DFT results

formula & symmetry & system & theory & result \\
\hline
C3H6KO7P(101) surface & #19 & H (out of KH) termination above H (out of HC), HO2 (out of KHO3), KO (out of KHO3), O, C (out of HC), P, C, H, K (out of KH) and H & r2SCAN+rVV10 & displacement of surface hydrogen atoms away from the middle of the slab 0.06 Å \\
cubic BaNbO3(110) surface & - & a half-occupied layer of O termination above BaNbO & r2SCAN meta-GGA & displacement of surface oxygen atoms away from the middle of the slab -0.28 Å \\
C3H8Cl5N2NaO2Os(100) surface & #2 & Cl (out of H2ClO) termination above H2O (out of H2ClO) and Cl & r2SCAN+rVV10 & displacement of surface chlorine atoms away from the middle of the slab 0.02 Å \\
NiAs-type MnAs(10-12) surface & - & As termination above 2 Mn & r2SCAN meta-GGA & displacement of surface arsenic atoms away from the middle of the slab 0.01 Å \\
RbK2TbV2O8(01-12) surface & #164 & O termination above KO & r2SCAN meta-GGA & displacement of surface oxygen atoms away from the middle of the slab -0.08 Å \\
Mg4MnTe4Se(210) surface & #82 & Mg termination above Mg2MnTe4Se & r2SCAN+rVV10 & displacement of surface magnesium atoms away from the middle of the slab -0.54 Å \\
K2CaZr(C2O4)4·8H2O & I-4 & (100) surface, ending in O over O (out of 3 O), C, half a plane of H, C, 2 O (out of 3 O), O, 2 H, 2 O and O & r2SCAN+rVV10 & displacement of surface oxygen atoms away from the middle of the slab -0.95 Å \\
La2ZrS5 & Pnma & (011) surface, ending in La over S & r2SCAN meta-GGA & displacement of surface lanthanum atoms away from the middle of the slab -0.27 Å \\
Hg3Bi4Sb2(001) surface & #2 & Sb termination above Hg2Bi3 & r2SCAN+rVV10 & displacement of surface antimony atoms away from the middle of the slab -0.34 Å \\
Sr3BiO6(11-3) surface & #14 & O termination above 2 O & r2SCAN meta-GGA & displacement of surface oxygen atoms away from the middle of the slab -1.08 Å \\
CaCrP2O7(001) surface & #2 & CaO termination above O & r2SCAN+U & displacement of surface calcium atoms away from the middle of the slab -0.74 Å; displacement of surface oxygen atoms away from the middle of the slab 0.02 Å \\
Ba3Fe2O6(101) surface & #139 & FeO termination above O & r2SCAN+U & displacement of surface iron atoms away from the middle of the slab -0.19 Å; displacement of surface oxygen atoms away from the middle of the slab 0.04 Å \\